TaWMoSe6 (#8) by HSE12 => density of states within about 0.4 eV of the Fermi level 0.228 states/eV per atom
L12 VRh3, Mo on the Rh site, 1-in-24 replacement by r²SCAN => substitution energy 0.68 eV
NiAu2Sb6 (#162), neutral Sb self-interstitial, 27-atom host supercell by PBEsol => density of states within about 0.4 eV of the Fermi level 0.501 states/eV per atom
Pt4ZnAl3 (#139) by r2SCAN+SOC (remark: doubtful: it includes the strain energy of another functional's geometry) => energy of formation -0.88 eV per atom
Mg4Au3Ga (#123), neutral Mg monovacancy (8-fold site), 32-atom host supercell by rMS-RPBEl (remark: doubtful) => density of states within about 0.4 eV of the Fermi level 0.283 states/eV per atom
4H-ZnS (P63mc), Cr substituting for Zn (site 1 of 2), 1 in 16 by HSE06 (remark: doubtful) => theoretical widest gap near the Fermi level 1.756 eV [expt.: undoped ZnS (4H, P63mc): band gap 3.85 eV]
Ca6AgGa5 (#65) by HSE06 => density of states within about 0.4 eV of the Fermi level 0.389 states/eV per atom
Ag3PtF7 (#8) by HSE06 => theoretical widest gap near the Fermi level 2.776 eV, theoretical gap between filled and empty levels 2.776 eV
Sc2Ir6B (#225) by HSE06 (remark: doubtful) => density of states within about 0.4 eV of the Fermi level 0.303 states/eV per atom
CaCrMoO6 (Cm) by PET-OMat-S (machine-learned potential) => volume 15.6 Å³ per atom
MAX-phase Ta2GaC, Pb on the Ta site, 1-in-16 replacement by PBEsol => substitution energy 5.21 eV
Ca2AlSi, (010)-oriented film, film thickness ~11 Å, plane indexed on the ordered lattice, Sr replacing the outermost Ca atoms by HSE06 => work function 3.08 eV
MgLa2N2 (#139), (100) surface plane, 9.3 Å thick by HISS+SOC => density of states within about 0.2 eV of the Fermi level 0.321 states/eV per atom
Ba2TiNbO6 (#225), neutral Ba self-interstitial, 30-atom host supercell by PBEsol+DMFT => largest lasting moment of a d shell in the paramagnet 0.278 μB, largest instantaneous moment of a d shell 1.553 μB
SrHgPb (#186), (11-20) surface plane, 5.0 Å thick by HSE06 => theoretical band gap 0.46 eV
MgRuO4 (#30), neutral Ru-on-Mg antisite defect, 24-atom host supercell by optB86b-vdW => density of states within about 0.4 eV of the Fermi level 0.658 states/eV per atom
Ni4Al (#87), (001) surface plane, 7.1 Å thick by MVS => density of states within about 0.2 eV of the Fermi level 1.585 states/eV per atom
MgHf4N5 (#87), (110) surface plane, 10.0 Å thick by PET-OMat-S (machine-learned potential) => surface energy 2.02 J/m²
Fe3CoPtNi3 (#25) by EAM (force field) => volume 11.4 Å³ per atom
Cd4HgO5 (C2/m), (100) surface, 4.8 Å film by HSE06 => ionization potential 5.20 eV
Cd2SnPbP3Sb (#1) by r2SCAN-L => energy of formation -0.04 eV per atom
B2 PdAl (#221) by r2SCAN+D3(BJ)-ATM+SOC => density of states within about 0.4 eV of the Fermi level 0.321 states/eV per atom
Pd2PtGe2 (#36), (010) surface plane, 13.6 Å thick by r²SCAN => mean distance to the nearest neighbour 2.470 Å, distance between the film's outermost nuclei 12.80 Å, shortest distance between two atoms 2.408 Å
BaCuAgO2 (#15) by PBEsol => energy of formation -1.24 eV per atom
Na2AgTl3S6 (#12) by PET-MAD-S 1.6 (machine-learned potential) (remark: doubtful: the cell and its end members may not have kept one structure) => energy of mixing from AgTlS2 and NaTlS2 in the R-3m structure 6.791 meV/atom
Ba2InO3Br (#129), (100) surface plane, 8.5 Å thick by r²SCAN => electron affinity 3.13 eV
La3GaSi (#11), (010) surface plane, 9.7 Å thick by r²SCAN (remark: doubtful: it includes the strain energy of another functional's geometry) => surface energy 0.90 J/m²
Ni3Au3Te8 (#166), Bi on the Au site (6-fold site), 1-in-6 replacement by SOGGA => density of states within about 0.4 eV of the Fermi level 0.595 states/eV per atom
Ta12IrRh3 (#202) by PBEsol => energy of formation -0.37 eV per atom
Ru3PtGeSi3 (#99), (110) surface plane, 4.2 Å thick by r²SCAN (remark: doubtful) => density of states within about 0.2 eV of the Fermi level 0.503 states/eV per atom
La2NSeF (#12), (110) surface plane, 11.4 Å thick by HSE06 => mean distance to the nearest neighbour 2.454 Å, distance between the film's outermost nuclei 10.62 Å, shortest distance between two atoms 2.134 Å
MgCd2S2Te (#156), (11-20) surface plane, 10.6 Å thick by PBEsol+D3 => ionization potential 5.21 eV